Computed values

hexagonal Sc3IrGa5 in P-62m, no. 189, (10-11) surface plane, Sc termination above Ga / r2SCAN / E_vac − E_F: 3.49 eV
ZrMn4Al8 in I4/mmm, (101) surface, ending in Al over Al and Mn2Al2 / r2SCAN / E_vac − E_F: 4.26 eV
hexagonal WCo7 in P-6m2, no. 187, (10-10) surface plane, 2 Co termination above 2 Co and 2 Co / r2SCAN / E_vac − E_F: 4.73 eV
hexagonal ScMgAu2Si2 in P-6m2, no. 187, (10-10) surface plane, Mg (out of ScMg) termination above 2 Au / r2SCAN / E_vac − E_F: 3.39 eV